DFT results

| compound | symmetry | case | method | remark | result |
|---|---|---|---|---|---|
| Co3 Ga3 Mn3 Nb1 Ta2 | Imm2, #44 | - | PBEsol | - | mean distance from Nb to its 8 nearest neighbours 2.545 Å |
| CoTe | P63/mmc | - | LDA | - | density of states within about 0.2 eV of the Fermi level 0.721 states/eV per atom; mean Fermi velocity 3.830 10⁵ m/s |
| Ba2SrRuO6 | R-3 | - | r2SCAN | not the ground state | elastic constant C44 -8.16 GPa; largest spin moment on one atom 1.222 μB |
| Be5 Mg1 S2 Te4 | P3m1, #156 | -1.5% uniaxial strain along [0001] | PBEsol | - | volume 20.7 Å³ per atom |
| Mg-Cu-Ag compound Mg3CuAg2 | P4/mmm, #123 | - | vdW-DF | - | volume 18.3 Å³ per atom |
| La2CoNiSe6 | R-3 | - | v2-sregTM | - | density of states within about 0.2 eV of the Fermi level 0.563 states/eV per atom |
| Cs4OBrI | I4mm | - | SevenNet-0 (machine-learned potential) | - | elastic constant C11 19.26 GPa; elastic constant C12 4.32 GPa; elastic constant C13 6.23 GPa; elastic constant C33 18.08 GPa; elastic constant C44 -0.07 GPa |
| K-Sr-Mg-In compound KSrMgIn | F-43m, #216 | - | PET-OMat-S (machine-learned potential) | - | energy of formation 0.01 eV per atom |
| ordered Fe5Si0.5Ge0.5 | C2/m, #12 | - | SevenNet-l3i5 (machine-learned potential) | - | bulk modulus 182 GPa |
| Zn2Ni3As | R-3m | - | LDA | doubtful: the average over energy may be far from the value at the Fermi level itself, and can even change the other way | density of states within about 0.2 eV of the Fermi level 0.554 states/eV per atom |
| As2 Bi1 La3 | P-3m1, #164 | on the lattice of Y3As2Bi | r2SCAN | - | lowest optical phonon at the zone centre (negative if imaginary) 91.08 cm⁻¹ |
| Bi4SOSe2Cl4 | Cm | +3% uniaxial strain along [001] | DD-RSH-CAM | - | calculated band gap 2.38 eV |